First-principles data

diamond cubic Si (Fd-3m), B on Si's site next to Bi on Si's site, charge 0, atom: Bi with 1 B at 2.40 Å and 3 Si at 2.64 Å, part of the defect by r2SCAN ΔSCF (remark: such values missed their lab check, which had only other elements; one k-point can split like atoms by about 0.3 eV; the frozen core may make Bi's shifts too large) => Bi 4f BE shift referenced to the bismuth-on-silicon defect with charge +1 -0.40 eV, initial-state contribution to the Bi 4f core-level shift relative to substitutional Bi on the Si site in charge state +1 -0.41 eV, core-hole screening contribution to the Bi 4f binding-energy shift with respect to substitutional Bi_Si with charge +1 0.01 eV
β-Ga2O3 (C2/m), Bi on Ga's site, charge 0, on the Ga site with 6 O at 1.94 to 2.07 Å, atom: Bi with 6 O at 2.22 to 2.37 Å, part of the defect by r2SCAN ΔSCF (remark: such values missed their lab check, which had only other elements; the frozen core may make Bi's shifts too large; less sure, as charge may have moved towards the hole) => Bi 4f BE shift referenced to the bismuth-on-gallium defect with charge +2 -2.02 eV, core-hole screening contribution to the Bi 4f binding-energy shift with respect to substitutional Bi_Ga with charge +2 0.21 eV
alpha-alumina, bismuth-for-aluminum substitution, charge -2, atom: Bi with 6 O at 2.15 to 2.77 Å, part of the defect by PBEsol ΔSCF on r2SCAN geometries (remark: such values missed their lab check, which had only other elements; the frozen core may make Bi's shifts too large) => Bi 4f BE shift referenced to the bismuth-on-aluminum defect with charge +2 -5.14 eV
monoclinic hafnium oxide (No. 14), bismuth-for-hafnium substitution, charge -1, atom: Bi with 7 O at 2.17 to 2.49 Å, part of the defect by r2SCAN ΔSCF (remark: such values missed their lab check, which had only other elements; the frozen core may make Bi's shifts too large; less sure, as charge may have moved towards the hole) => Bi 4f BE shift referenced to the bismuth-on-hafnium defect with charge +1 -1.50 eV, core-hole screening contribution to the Bi 4f binding-energy shift with respect to substitutional Bi_Hf with charge +1 0.30 eV
beta-silicon nitride (No. 176), bismuth-for-silicon substitution, charge +1, atom: Bi with 4 N at 2.02 to 2.04 Å, part of the defect by PBEsol ΔSCF on r2SCAN geometries (remark: such values missed their lab check, which had only other elements; the frozen core may make Bi's shifts too large; less sure, as charge may have moved towards the hole) => Bi 4f BE shift referenced to the bismuth-on-silicon defect with charge -1 1.94 eV